DFT results

With r2SCAN+D3(BJ), we obtain for Te_Hg⁰ (next to 4 S) in Hg2Cd3S4Te in Imm2, orthorhombic (30-atom supercell) a net spin moment of the cell of 2 μB and a largest spin moment on one atom of 0.687 μB.
Calculations on InAuCd in F-43m, cubic with r2SCAN yield a density of states within about 0.4 eV of the Fermi level of 0.333 states/eV per atom.
Calculations on Dy2Ba3O5Cl2 in Fmmm, orthorhombic with r2SCAN yield a density of states within about 0.4 eV of the Fermi level of 0.178 states/eV per atom, a spin polarisation near the Fermi level of -100 % and a largest spin moment on one atom of 4.830 μB.
Calculations on Mg_In in In2CoZr6 in P-62m, hexagonal (25% Mg doping) with LDA yield a density of states within about 0.4 eV of the Fermi level of 1.171 states/eV per atom.
Calculations on Fe_In in InNi3 in Pm-3m, cubic (1-in-8 replacement) with PBEsol+DMFT yield a largest lasting moment of a d shell in the paramagnet of 2.574 μB and a largest instantaneous moment of a d shell of 2.807 μB.
Calculations on the (110) facet of ZrHf2C3 in I4/mmm, tetragonal (slab thickness = 6.9 Å) with LDA (remark: doubtful: it includes the strain energy of another functional's geometry) yield a surface energy of 2.20 J/m².
With HSE06, we obtain for ZnTiZr4 in Cmmm, orthorhombic a calculated band gap of 0.00 eV.
Calculations on P substituting for O in Ba2SrSeO6 in Fm-3m (1 in 24) with HSE06 yield a calculated widest gap near the Fermi level of 1.881 eV, a calculated gap between filled and empty levels of 0.920 eV, a net spin moment of the cell of 1 μB and a largest spin moment on one atom of 0.337 μB.
With r2SCAN, we obtain for Pd6CoSb in P4/mmm, tetragonal (remark: doubtful: the run may have ended in a false, metastable or unconverged electronic or spin state) a density of states within about 0.4 eV of the Fermi level of 0.963 states/eV per atom and a spin polarisation near the Fermi level of -49.50 %.
Calculations on In4TeSe2S in P2/m, monoclinic with rev-vdW-DF2 (remark: doubtful: the gap is so narrow that the bands may be inverted) yield a hole mass (harmonic mean over directions) of 0.089 m_e.
Calculations on Ba_i⁰ in PdIrBaO6 in P312, trigonal (27-atom supercell) with r2SCAN yield a largest shift of a host atom of 0.463 Å.
With PBEsol, we obtain for Cr substituting for In (site 1 of 2) in bixbyite In2O3 in Ia-3 (1 in 16) a net spin moment of the cell of 2.926 μB and a largest spin moment on one atom of 2.494 μB.
As measured, Cu2MgSiS4 (Pmn21) has a band gap of 3.2 eV (orthorhombic). Calculations on wurtz-stannite Cu2MgSiS4 with HSE06 yield a calculated widest gap near the Fermi level of 3.071 eV and a calculated gap between filled and empty levels of 3.071 eV.
With PBEsol, we obtain for HfZnMgO4 in Cm, monoclinic a mean electron mass of 0.40 electron masses.
Calculations on a 2D sheet of InAt3 in C2/m, monoclinic (2L) with MS-B86bl yield a hole mass (harmonic mean over directions) of 0.504 m_e.
With r2SCAN, we obtain for S_P (next to 3 Al and 1 In) in Al5InP6 in C222, orthorhombic (1-in-12 replacement) a lattice constant a of 5.544 Å, a lattice constant b of 16.46 Å, a lattice constant c of 5.560 Å, a mean distance from the doped site to its 4 nearest neighbours of 2.483 Å and a change in volume per atom of -0.507 %.
Calculations on the (10-10) facet of Zr3Hf2N4 in P-3m1, trigonal (slab thickness = 8.3 Å) with r2SCAN yield a mean distance to the nearest neighbour of 2.161 Å, a distance between the film's outermost nuclei of 7.082 Å and a shortest distance between two atoms of 2.023 Å.
With r2SCAN, we obtain for neutral antisite Ag on the Ce sublattice in tetragonal CeAgAs2 in P4/nmm (relative to the pure elements, supercell of 32 atoms) (remark: doubtful: it includes the strain energy of another functional's geometry) a defect formation energy of 4.58 eV.
With HSE06, we obtain for the (11-20) facet of BaSrZn2SiSn in P3m1, trigonal (slab thickness = 4.4 Å) (remark: doubtful: this k-mesh is coarse for a metal) an ionization potential of 3.23 eV.
With r2SCAN, we obtain for Ni3IrCo2GeSi5 in Pmm2, orthorhombic a volume of 11.9 Å³ per atom.
With SCAN+rVV10, we obtain for HfAuAl in P63/mmc a density of states within about 0.2 eV of the Fermi level of 0.588 states/eV per atom.
Calculations on AlTaTiC in P-6m2, hexagonal with HSE06 yield a density of states within about 0.4 eV of the Fermi level of 0.249 states/eV per atom.
Calculations on Vac_F⁰ in TiZnF6 in Fm-3m, cubic (32-atom supercell) with r2SCAN yield a net spin moment of the cell of 1 μB and a largest spin moment on one atom of 0.457 μB.
With PET-MAD-S 1.6 (machine-learned potential), we obtain for AlRhRuSi in F-43m, cubic an energy of formation of -0.88 eV per atom.
With HSE06, we obtain for Au_Mn in MnN in I4/mmm, tetragonal (1-in-16 replacement) (remark: doubtful: the cell isn't fully relaxed) a density of states within about 0.4 eV of the Fermi level of 0.207 states/eV per atom, a spin polarisation near the Fermi level of 8.38 %, a net spin moment of the cell of 4.351 μB and a largest spin moment on one atom of 3.780 μB.
Calculations on Vac_Ga⁰ (next to 1 Ga, 2 S and 1 Se) in a sheet of Ga2SeS (32-atom supercell) with HISS yield a calculated widest gap near the Fermi level of 2.602 eV, a net spin moment of the cell of 1 μB and a largest spin moment on one atom of 0.374 μB.
Calculations on Ag3Pt in I4/mmm, tetragonal with r2SCAN yield a density of states within about 0.4 eV of the Fermi level of 0.264 states/eV per atom.
Calculations on the (11-20) surface of Mn2AsSb in P-6m2 (3.7 Å film) with r2SCAN (remark: doubtful) yield a spin polarisation near the Fermi level of 23.29 %.
Calculations on Nb3Ta5N6 in C2/m, monoclinic with TM (remark: doubtful: it includes the strain energy of another functional's geometry) yield an energy of mixing from Nb4N3 and Ta4N3 in the I4/mmm structure of 4.421 meV/atom.
With SG4, we obtain for Sn substituting for Al (site 2 of 4) in BaCa3Al8 in Cm (1 in 24) a density of states within about 0.4 eV of the Fermi level of 0.509 states/eV per atom.
With SevenNet-l3i5 (machine-learned potential), we obtain for Vac_S⁰ in ZnCu2GeS2Se2 in Fmm2, orthorhombic (relative to the pure elements, supercell of 32 atoms) a defect formation energy of 1.96 eV.
With r2SCAN+rVV10, we obtain for the (100) facet of TaAgO3 in P4/mbm, tetragonal (slab thickness = 11.0 Å) (remark: doubtful: it includes the strain energy of another functional's geometry) a surface energy of 1.30 J/m².